Simulation summary

Ag at the Σ5 (210)[001] symmetric tilt grain boundary in bcc Mo (one solute atom per 0.89 nm²) was studied in GGA-PBEsol (remark: only its sign in r2SCAN was checked against measurements), where its Rice-Wang change in the work of separation per solute atom (negative if embrittling) (solute at its most stable site on either fracture surface) equals -1.54 eV.
Tetrakis(dimethylamido)hafnium adsorbed on a full inhibitor layer of trichloro(propyl)silane (bound by Si(nPr)Cl3 + H* → SiC3H7Cl2* + HCl; 2.5 per nm²), less one molecule per cell, on amorphous HfO2 with 6.7 OH per nm² (1.19 nm² cell) was studied in transition-state theory on optB88-vdW//r²SCAN+rVV10 (remark: not checked against measurements; one patch of a glass that a learned potential made; with estimated vibrations), where its Arrhenius activation energy of molecular desorption (250 °C) equals 1.16 eV, its log10 of the rate constant of molecular desorption in s⁻¹ (150 °C) equals 5.2, its log10 of the rate constant of molecular desorption in s⁻¹ (250 °C) equals 7.9 and its log10 of the rate constant of molecular desorption in s⁻¹ (350 °C) equals 9.7.
An In atom (bonded to 6 O; to 5 O without the defect; 3.86 Å from the defect) at interstitial H (charge -1; as a hydroxyl; nearest metals In at 2.4 Å, In at 2.5 Å, In at 2.6 Å, In at 2.8 Å and In at 3.1 Å) in amorphous In2O3 was studied in r²SCAN (remark: not checked against measurements; a learned potential made the glass; the structure isn't a minimum in HSE06; metals trap two of the electrons, and in HSE06 such forms are almost never as stable as charge +1; includes a lasting rearrangement of the glass; without the cell's charged background, about 0.2 eV higher per unit of positive charge; with the core hole its sign may differ), where its initial-state In 1s binding-energy shift (relative to its element's mean in the defect-free film) equals 0.15 eV and its initial-state In 1s binding-energy shift (relative to the same atom without the defect) equals -0.04 eV.
HfCl4 adsorbed on a full inhibitor layer of butylphosphonic acid (bound by BuPO3H2 + OH* → PC4H10O3* + H2O; 3.4 per nm²), less one molecule per cell, on amorphous SiO2 with 4.1 OH per nm² (1.45 nm² cell, gas at 10 Pa) was studied in transition-state theory on HSE06-D3(BJ)//r²SCAN+rVV10 (remark: not checked against measurements; one patch of a glass that a learned potential made; the slab has a lower form; with estimated vibrations), where its log10 of the equilibrium fractional coverage by the intact molecule, ignoring reactions (250 °C) equals 0.0.
Within optB88-vdW//r²SCAN+rVV10, the reaction WCl5 → WCl4* + Cl* at a full inhibitor layer of butanethiol (bound by BuSH → C4H9* + S* + ½ H2; 2.7 per nm²) on pristine W(110) (surface cell area 1.48 nm²) (remark: not checked against measurements; the inhibitors move aside, over an unknown barrier; the top may be a constrained point on the way into the layer) is found to have a transition-state energy (relative to the separated reactants) of -1.20 eV.
HfI4 adsorbed on Cu2O(100) with 5.6 bridging OH per nm² (a model of copper's native oxide) (1.43 nm² cell) was studied in optB88-vdW//r²SCAN+rVV10 (remark: not checked against measurements; includes a rearrangement of the surface), where its molecular adsorption energy (negative if bound) equals -1.76 eV.
the dissociation of adsorbed 1,3-cyclohexadiene into adsorbed cyclo[CH2CHCHCHCHCH] and adsorbed H on Rh(211) (chd: 1,3-cyclohexadiene) was studied in rev-vdW-DF2, where its C-H distance in the transition state (breaking bond) equals 1.46 Å, its magnitude of the transition state's imaginary frequency (rigid slab) equals 646 cm-1, its net Bader charge on the adsorbate in the transition state equals -0.02 e and its zero-point correction to the forward barrier equals -0.16 eV.
Within HSE06 on r²SCAN+rVV10 geometries, TiO2 in the α-PbO2 structure with 2 Ti replaced by Dy and 1 oxygen vacancy in a cell of 8 formula units (lowest-energy config. found, stress σ = 0) (remark: the same calculation in r2SCAN+rVV10 missed its lab check; the α-PbO2-type cell is probably only metastable; the α-PbO2-type cell is partly reconstructed; these methods wrongly put other TiO2 phases below rutile; the α-PbO2-type cell's phonons weren't tested) is found to have an energy relative to the rutile phase of -65.6 meV per formula unit.
The reaction O-H* + MoCl5 → O-MoCl4* + HCl at a full inhibitor layer of acetylacetone (enol) (bound by Hacac + OH* → C5H7O2* + H2O; 3.0 per nm²) on hydroxylated monoclinic ZrO2(-111), with 4.5 bridging OH per nm² (1.33 nm² cell, gas at 10 Pa) was studied in transition-state theory on rev-vdW-DF2//r²SCAN+rVV10 (remark: not checked against measurements; an unconfirmed saddle; the adsorbed precursor is ionized, so this holds only at about one per cell; with estimated vibrations), where its Arrhenius activation energy of the reaction from the adsorbed state (400 °C) equals 2.01 eV and its log10 of the rate constant of the reaction from the adsorbed state in s⁻¹ (400 °C) equals -2.6.
c-[C(C(CH)(CH3))CHCHC(CH2)CHCH]* + O* → c-[C(C(C)(CH3))CHCHC(CH2)CHCH]* + OH* on Ru(0001) was studied in harmonic transition-state theory on RPBE//rev-vdW-DF2, where its log10 of the forward rate constant in s⁻¹ (200 °C, per site at unit coverages) equals -0.2, its log10 of the forward rate constant in s⁻¹ (300 °C, per site at unit coverages) equals 2.1, its log10 of the forward rate constant in s⁻¹ (400 °C, per site at unit coverages) equals 3.8 and its log10 of the backward rate constant in s⁻¹ (300 °C, per site at unit coverages) equals 4.5.
CsCl-type RhMg (space group No. 221) (r2SCAN-relaxed structure) was studied in r²SCAN, where its ballistic conductance per area (across the (001) plane) equals 0.956 ×10¹⁵ S/m², its ballistic conductance per area (across the (110) plane) equals 0.967 ×10¹⁵ S/m² and its ballistic conductance per area (across the (111) plane) equals 1.00 ×10¹⁵ S/m².
Within transition-state theory on rev-vdW-DF2//r²SCAN+rVV10, the reaction O-H* + MoO2Cl2 → O-MoO2Cl* + HCl at a full inhibitor layer of bis(dimethylamino)dimethylsilane (bound by SiMe2(NMe2)2 + H* → SiC4H12N* + C2H7N; 3.1 per nm²) on a-Ta2O5 slab with 4.7 surface OH per nm² (1.27 nm² supercell, gas pressure 10 Pa) (remark: not checked against measurements; an unconfirmed saddle; one patch of a glass that a learned potential made; the slab has a lower form; with estimated vibrations) is found to have a Arrhenius activation energy of the reaction from the adsorbed state (400 °C) of 1.53 eV, a log10 of the rate constant of the reaction from the adsorbed state in s⁻¹ (400 °C) of 1.8, a log10 of the reverse rate constant in s⁻¹ (400 °C) of 12.6 and a log10 of the reaction probability per collision (400 °C) of -11.1.
Within r²SCAN+rVV10, TiO2 (rutile) ((100) film at +2% biaxial strain, space group Pnn2) (remark: not checked against measurements) is found to have a mean bond length of Ti of 1.962 Å, a shortest bond of Ti of 1.908 Å, an effective coordination number of Ti of 5.9, a largest displacement of Ti from its ideal site of 0.08 Å and a largest displacement of O from its ideal site of 0.05 Å.
gaseous InFI (name: fluoroiodoindium) was studied in binary-encounter-Bethe (BEB) theory on Hartree-Fock orbitals with an ωB97M-V threshold (remark: not checked against measurements), where its peak total electron-impact ionization cross section equals 9.57 Å² and its electron energy at the peak of the ionization cross section equals 70 eV.
Within r²SCAN+rVV10, the reaction MoCl5 → MoCl4* + Cl* (dissociative adsorption) on pristine Nb(110) surface (1.23 nm² supercell) (remark: other bonds change too) is found to have a zero-point correction to the reaction energy (from the separated reactants to the product) of 0.02 eV.
the gas-phase DEA reaction GeCl2I + e⁻ → GeClI⁻ + Cl was studied in CCSD(T)//ωB97X-D3(BJ) (remark: not checked against measurements), where its thermochemical threshold energy at 0 K equals 0.36 eV.
Within r²SCAN, wurtzite Al0.67Sc0.33N with C on 2.08% of the anion sites and O on 2.08% of the anion sites (stress-free, one quasi-random Al32Sc16CN46O cell, single domain) (remark: not checked against measurements) is found to have a piezoelectric constant e33 of 2.43 C/m², a piezoelectric constant e31 of -0.71 C/m², a piezoelectric constant e15 of -0.23 C/m² and a piezoelectric constant e31,f of a clamped film of -2.18 C/m².
the fourth intermediate in the aqueous cleavage of the Si-N bond of Si(NH2)3-NHSiH3 (a cluster model of silicon nitride) by water (helped by NH4⁺) (3 further explicit waters, etchant at 1 mol/L, associative path; at this point: adduct) was studied in ωB97M-V/SMD//B3LYP-D4, where its Si-N Wiberg bond order (bond to the leaving group) equals 0.52, its intrinsic atomic orbital charge on the central Si equals 1.72 e, its intrinsic atomic orbital charge on the leaving N equals -0.98 e and its Si-O Wiberg bond order (new bond) equals 0.96.
An In atom (bonded to 5 O; to 6 O without the defect; 2.53 Å from the defect) at an O vacancy holding one H (charge +1; as H on metal; the missing O was bonded to 2 In and 2 Zn; nearest metals In at 2.1 Å, Zn at 2.2 Å, In at 2.5 Å, Zn at 2.7 Å and Zn at 2.7 Å) in indium zinc oxide (amorphous, 1 In per 3 Zn) was studied in r²SCAN (remark: not checked against measurements; a learned potential made the glass; without the cell's charged background, about 0.2 eV higher per unit of positive charge; with the core hole its sign may differ), where its initial-state In 1s binding-energy shift (relative to its element's mean in the defect-free film) equals 0.23 eV and its initial-state In 1s binding-energy shift (relative to the same atom without the defect) equals 0.36 eV.
Within transition-state theory on HSE06-D3(BJ)//r²SCAN+rVV10 with a CCSD(T) cluster correction, the etch step (*Si)2(*SiF)Si• + CH3Cl(g) → (*Si)2(*SiF)SiCl + CH3(g) (the dangling bond taking Cl from CH3Cl) on (2×1) Si(100) with one fluorine atom chemisorbed on each atom of the surface dimers (cell area 1.18 nm²) (remark: this method missed its lab check on barriers; semilocal DFT tends to lower or remove radicals' barriers) is found to have a log10 of the rate of crossing the barrier in s⁻¹ (from the gas at 1 Torr, per free site, 25 °C) of -0.6, a log10 of the rate of crossing the barrier in s⁻¹ (from the gas at 1 Torr, per free site, 250 °C) of 1.2, a log10 of the rate of crossing the barrier in s⁻¹ (from the gas at 1 Torr, per free site, 600 °C) of 2.4, a log10 of the rate constant of crossing the barrier in s⁻¹ (from the adsorbed state, 25 °C) of 4.2, a log10 of the rate constant of crossing the barrier in s⁻¹ (from the adsorbed state, 250 °C) of 7.9 and a log10 of the rate constant of crossing the barrier in s⁻¹ (from the adsorbed state, 600 °C) of 10.0.
The reaction Sn(CH3)* + F* + CH4(g) → Sn(CH3)2* + HF(g) at a top Sn atom (originally bonded to 5 O and 1 F) on fluorinated rutile SnO2(110), with 9.3 F per nm² (1.29 nm² cell) was studied in RPBE//r²SCAN+rVV10 (remark: not checked against measurements; a state may be metastable; sensitive to the slab's thickness), where its reaction energy of the ligand's uptake equals 2.09 eV.
Within ωB97M-V/SMD//B3LYP-D4, the splitting of the Ge–N bond of Ge(OH)3-NHGe(OH)3 (a molecular model of the oxidised surface of germanium nitride) on reaction with HF in water (3 additional explicit water molecules, 1 M etchant, associative mechanism) (remark: this method missed its lab check) is found to have a Gibbs energy of the reactant complex relative to the separated reactants (25 °C) of 20.3 kJ/mol, a Gibbs energy of the first transition state relative to the separated reactants (Ge-F forms and H transfer, 25 °C) of 25.3 kJ/mol, a Gibbs energy of the first intermediate relative to the separated reactants (adduct, 25 °C) of 15.7 kJ/mol, a Gibbs energy of the second transition state relative to the separated reactants (H transfer, 25 °C) of 23.6 kJ/mol, a Gibbs energy of the second intermediate relative to the separated reactants (adduct, 25 °C) of -20.2 kJ/mol and a Gibbs energy of the third transition state relative to the separated reactants (Ge-N breaks, 25 °C) of 1.0 kJ/mol.
Within r²SCAN + T-matrix and Boltzmann transport, a Sn substitutional on Ge (SnGe) in rutile germanium dioxide (1 × 10²⁰ neutral defects per cubic centimeter) (remark: this method missed its lab check) is found to have a lattice thermal conductivity at 300 K (perpendicular to c) of 38.5 W/(m K) and a lattice thermal conductivity at 300 K (along c) of 61.8 W/(m K).
Within rev-vdW-DF2//PBE0-D3(BJ), the gas-phase reaction CH3NCHC(CH2)OH → CH2CCHNCH2 + H2O (remark: the same calculation in ωB97M-V missed its lab check on main-group barriers) is found to have an activation enthalpy at 298 K (one step) of 306.4 kJ/mol.
Within rev-vdW-DF2, the reaction Al(CH3)2(Cp)* → Al(CH3)2* + (Cp)* on Al-terminated Al3Ti(110) (remark: a reactant or product has no intact minimum) is found to have a Al-C distance in the transition state (breaking bond) of 2.50 Å, a magnitude of the transition state's imaginary frequency (rigid slab) of 41 cm-1 and a net Bader charge on the adsorbate in the transition state of -0.53 e.
Within LAK on r²SCAN geometries, a Ga atom (bonded to 4 O; 2.40 Å from the defect) at interstitial H (charge -1; as a hydroxyl; nearest metals Ga at 2.4 Å, Ga at 2.5 Å, Zn at 2.8 Å, Ga at 2.9 Å and Ga at 3.1 Å) in amorphous InGaZnO4 (remark: such values missed their lab check; a learned potential made the glass; metals trap two of the electrons, and in HSE06 such forms are almost never as stable as charge +1) is found to have a quadrupole coupling C_Q of ⁷¹Ga of 19.5 MHz.
Within GGA-PBEsol, Cu substituting for Sc at the Σ5 (210)[001] symmetric tilt grain boundary in L12 Al3Sc (one solute atom per 1.12 nm²) (remark: not checked against measurements) is found to have a Rice-Wang change in the work of separation per solute atom (negative if embrittling) (solute left where the cleavage finds it) of 0.48 eV.
Within ωB97M-V//ωB97X-D3(BJ), gaseous BH2(SiMe3) (name: (trimethylsilyl)borane) is found to have a change in the cation's energy on relaxing from the neutral's geometry (the cation is rearranged) of -1.49 eV and a change in the anion's energy on relaxing from the neutral's geometry of -0.21 eV.
Intact adsorbed Co(CO)3(NO) on bare CoSi2(111), ending in a Si-Co-Si trilayer (coverage 0.91 per nm²) was studied in r²SCAN on r²SCAN+rVV10 geometries (remark: at best metastable, as a reacted form is lower), where its work function with the adsorbate equals 5.26 eV.
Within ωB97M-V//ωB97X-D3(BJ), the gas-phase dissociation GaF3(OMe2)⁺ (in loosely held pieces) → GaF3⁺ + Me2O (remark: not checked against measurements) is found to have a dissociation energy at 0 K of 4.44 eV.
gaseous GaMe2(vinyl) (name: dimethyl(vinyl)gallium) was studied in ωB97X-D3(BJ), where its shortest Ga-C distance (center to ligand) equals 1.959 Å, its longest Ga-C distance (center to ligand) equals 1.970 Å, its smallest C-Ga-C angle equals 119 degrees and its largest C-Ga-C angle equals 121 degrees.
Within r²SCAN, a Ni substitutional on Ga (NiGa) in ZB gallium arsenide (total magnetic moment 3 μB for q = 0 and 2 μB for q = -1) is found to have a mass-weighted displacement ΔQ between the charge states (0/-1) of 2.29 amu^½ Å and a largest displacement of an atom between the charge states (0/-1) of 0.12 Å.